Calculated properties

YCu3Ge (P4mm) by r2SCAN meta-GGA => resistivity from phonons at 300 K (in the basal plane) 22.24 μΩ cm, resistivity from phonons at 300 K (along c) 16.14 μΩ cm, electron-phonon coupling constant λ 0.530, electrons' mean free path at 300 K 5.964 nm
ScTiAl6 (P-6m2) by r2SCAN meta-GGA => resistivity from phonons at 300 K (in the basal plane) 20.22 μΩ cm, resistivity from phonons at 300 K (along c) 25.03 μΩ cm, electron-phonon coupling constant λ 0.282, electrons' mean free path at 300 K 8.972 nm
Zr2TiAu (P4/mmm), same cell size and shape as Zr2TiCu by DFT (PBEsol) => resistivity from phonons at 300 K (in the basal plane) 43.12 μΩ cm, resistivity from phonons at 300 K (along c) 92.01 μΩ cm, electron-phonon coupling constant λ 0.678, electrons' mean free path at 300 K 2.944 nm
LaZrSi3 (P6_3/mmc), same cell size and shape as LaTaSi3 by r2SCAN meta-GGA => resistivity from phonons at 300 K (in the basal plane) 19.80 μΩ cm, resistivity from phonons at 300 K (along c) 20.97 μΩ cm, electron-phonon coupling constant λ 0.210, electrons' mean free path at 300 K 14.74 nm